First-principles data

Q: What does HSE give for the C-Hf pair (C_Si–Hf_Si) in beta-trisilicon tetranitride (charge -1, spin 1/2, about Cs symmetry, nucleus: Hf with 5 N at 2.01 to 2.30 Å, part of the defect, 2.97 Å from the atom with the most spin) (remark: the isotropic part lacks core polarization)?
A: The A_iso(¹⁷⁷Hf) is 52.0 MHz and the axial part (A∥ − A_iso)/2 of the ¹⁷⁷Hf hyperfine tensor is -0.82 MHz.